Calculated properties

HCOOH adsorbed on Mo(110) with a precoverage of 1.8 CH₂CHCHCH₂ nm⁻², lateral cell area: 1.12 nm² by optB88-vdW//rev-vdW-DF2 (remark: the same calculation in rev-vdW-DF2 missed its lab check on clean surfaces; the layer has a lower arrangement that the search missed) => adsorption energy (negative if bound) -1.69 eV, change in adsorption energy from the clean surface (positive if weaker) 0.03 eV
amorphous oxide of Ga and Zn in the atomic ratio 2:1, O atom (bonded to 3 Ga; 3.14 Å from the defect) at interstitial H (charge -1; as H on metal; nearest metals Ga at 1.6 Å, Ga at 3.3 Å, Ga at 3.4 Å, Ga at 3.5 Å and Ga at 3.5 Å) by HSE06 on r2SCAN geometries (remark: such values missed their lab check; a learned potential made the glass; usually not the lowest form at this charge) => quadrupole coupling C_Q of ¹⁷O 6.19 MHz
alpha-quartz GeO2 [P3121], Y on Ge's site, charge 0, spin 1/2, about C1 symmetry, nucleus: Ge with 4 O at 1.73 to 1.81 Å, 1.81 Å from the atom with the most spin by HSE (remark: a lower, rearranged state exists; the isotropic part lacks core polarization) => principal ⁷³Ge hyperfine value (smallest in size) 19.7 MHz, principal ⁷³Ge hyperfine value (middle in size) 19.8 MHz, principal ⁷³Ge hyperfine value (largest in size) 21.1 MHz
hydroxylated monoclinic HfO2(-111), with 2.3 terminal OH, 2.3 bridging OH and 2.3 H2O per nm², surface Hf atom (bonded to 6 O, and to N of the adsorbate; 1.9 Å below the adsorbate-free surface's top heavy atom) beside intact adsorbed pyridine, coverage 0.76 per nm² by PBEsol ΔSCF on r2SCAN+rVV10 geometries (remark: its lab check passed, but had no case like this; less sure for a transition metal in a compound) => core-level Hf 4f7/2 binding-energy shift (relative to the substrate's own line) 0.21 eV
a-InGaZnO₄ cooled at a rate of 270 × 10¹² K/s, Ga atom (bonded to 4 O; 3.37 Å from the defect) at interstitial H (charge +1; as a hydroxyl; nearest metals Zn at 2.3 Å, Zn at 2.5 Å, Ga at 2.7 Å, Ga at 3.0 Å and In at 3.0 Å) by r²SCAN (remark: not checked against measurements; a learned potential made the glass; without the cell's charged background, about 0.2 eV higher per unit of positive charge; with the core hole its sign may differ) => initial-state Ga 1s binding-energy shift (relative to its element's mean in the defect-free film) -0.49 eV, initial-state Ga 1s binding-energy shift (relative to the same atom without the defect) 0.00 eV
trigonal Ni₂Al₃ [P-3m1, no. 164], interstitial P (Pᵢ) diffusion, P on the Al site with that Al atom displaced, fastest direction, in the (001) plane, 1 bar P2, dilute limit, no compound formation by r2SCAN + harmonic transition-state theory (remark: not checked against measurements; one saddle of the network is mostly a move of host atoms, with an assumed prefactor) => log10 of the permeability in atoms/(m s) (100 °C) 5.0, log10 of the permeability in atoms/(m s) (400 °C) 10.8, log10 of the permeability in atoms/(m s) (800 °C) 13.5
α-cristobalite SiO₂(101) at a hydroxyl coverage of 4.9 nm⁻² (one OH per silanol Si), reaction O-SiHCl(OH)* + H2O → O-SiH(OH)2* + HCl (co-reactant's ligand exchange; following O-H* + SiHCl3 → O-SiHCl2* + HCl and then O-SiHCl2* + H2O → O-SiHCl(OH)* + HCl; the grafted Si is bonded to one O of the surface), lateral cell size 1.63 nm² by transition-state theory on HSE06-D3(BJ)//r2SCAN+rVV10 with a ωB97M-V cluster correction (remark: r2SCAN+rVV10 missed its lab check on barriers; a higher saddle may lie on the way) => log10 of the rate constant of crossing the barrier in s⁻¹ (from the adsorbed state, 300 °C) 2.7, log10 of the rate constant of crossing the barrier in s⁻¹ (from the adsorbed state, 400 °C) 4.0
beta-trisilicon tetranitride [P6₃/m, no. 176], C replacing Si, total spin moment of 1 μB in the +1 charge state and 0 μB in the 0 charge state by HSE => mass-weighted displacement ΔQ between the charge states (+1/0) 3.86 amu^½ Å, largest displacement of an atom between the charge states (+1/0) 0.67 Å